r²SCAN gives Mn2Fe4Ga2C (P4/mmm) an ε′(633 nm) of -2.2 and a dielectric loss factor ε″ at 633 nm wavelength of 21.
r2SCAN+rVV10 predicts that TlEuPS4 (Pnma) has a m_e* of 0.65 mₑ.
r²SCAN predicts that TiHf2C2 (C2/m) has an average partial charge on hafnium by Bader partitioning of 1.60 e, an average partial charge on titanium by Bader partitioning of 1.22 e and an average partial charge on carbon by Bader partitioning of -2.22 e.
r2SCAN+rVV10 gives C38H24Co2N6O10 (P-1) a C11 of 19.1 GPa, a C12 of 14.7 GPa, a C13 of 28.2 GPa, a C22 of 59.7 GPa, a C23 of 38.4 GPa and a C33 of 126 GPa.
r2SCAN+rVV10 gives Rb3AgS2 (Ibam) an Ag-site V_zz of -21.8 ×10²¹ V/m², a silver electric field gradient (EFG) asymmetry parameter of 0.12, a S-site V_zz of 8.80 ×10²¹ V/m², a sulfur electric field gradient (EFG) asymmetry parameter of 0.06, an absolute value of eQV_zz/h at the sulfur nucleus of 14.8 MHz and a highest NQR transition frequency for S of 7.39 MHz.
r2SCAN+rVV10 gives RhCa2P (R3m) an Im ε_inter at ħω = 3 eV of 5.4 and an Im ε_inter at ħω = 5 eV of 3.1.
r2SCAN+U gives VBa2O4 (I4/mmm) a m_h* (ab plane) of 2.4 mₑ.
r²SCAN predicts that Rb2KGa3F12 (R-3m) has an electron DOS effective mass of 0.56 mₑ, an effective density of states in the conduction band at room temperature of 1.1e+19 per cm³, an energy of the next conduction band above the lowest one of 3.38 eV, a hole effective mass of 28 mₑ, a hole DOS effective mass of 44 mₑ and an effective density of states for holes at room temperature of 7.4e+21 per cm³.
r2SCAN+rVV10 gives C16H12O2 (P21) a C11 of 30.7 GPa, a C12 of 7.9 GPa, a C13 of 6.5 GPa, a C22 of 15.0 GPa, a C23 of 11.7 GPa and a C33 of 19.2 GPa.
r²SCAN predicts that LaPu2N4 (Cmc21) has an average volume per atom of 15 Å³/atom.
r²SCAN predicts that La6CS5 (C2/m) has a N(E_F) of 0.42 per eV per atom.
r2SCAN+rVV10 gives C8H8Ag2N6O11Zn (P-1) a nearest-neighbour O–H distance of 0.98 angstrom, a nearest-neighbour C–O distance of 1.23 angstrom, a closest N–N contact distance of 1.31 angstrom, a nearest-neighbour C–N distance of 1.34 angstrom, a nearest-neighbour Zn–O distance of 2.01 angstrom and a nearest-neighbour Ag–N distance of 2.14 angstrom.